Computed values

CuSnBi in P63mc, at 4 GPa by LAK → N(E) within ~0.2 eV of E_F 0.358 states/eV per atom
PbCrF6 in R-3m by SOGGA11 (remark: doubtful: it relaxed to a cell whose proportions differ from the given one's by over 8%) → N(E) within ~0.2 eV of E_F 0.979 states/eV per atom, spin polarization P close to the Fermi level 100 %, highest spin magnetic moment among all atomic sites 1.947 μ_B
Fe2GaB2 in Cmmm by r2SCAN+rVV10 → N(E) within ~0.2 eV of E_F 0.186 states/eV per atom, spin polarization P close to the Fermi level 24.49 %, highest spin magnetic moment among all atomic sites 1.610 μ_B
Mo2TiTe6 in R-3 by r2SCAN meta-GGA → N(E) within ~0.2 eV of E_F 0.438 states/eV per atom
BaNiZnAs2 in I-4m2 by r2SCAN meta-GGA → N(E) within ~0.2 eV of E_F 0.596 states/eV per atom, orientationally averaged unscreened plasma frequency 3.771 eV, ħω_p,ab 4.125 eV, Drude plasma frequency for light polarized along c 2.938 eV, ρ × λ (directional average) 15.21 10⁻¹⁶ Ω m², ab-plane ρ × λ 12.55 10⁻¹⁶ Ω m²
V2W2CN in I-4m2 by DFT (PBEsol) → N(E) within ~0.2 eV of E_F 0.473 states/eV per atom, VRH shear modulus G 169.2 GPa, VRH-averaged elastic modulus E 424.8 GPa, elastic stiffness c11 648.3 GPa, elastic stiffness c12 126.7 GPa, elastic stiffness c13 168.8 GPa
CuInPbTe3Se in P1 by r2SCAN meta-GGA → N(E) within ~0.2 eV of E_F 0.182 states/eV per atom
ScZn2Sb in I4/mmm by WC → N(E) within ~0.2 eV of E_F 0.584 states/eV per atom, Fermi velocity averaged over the Fermi surface 5.730 10⁵ m/s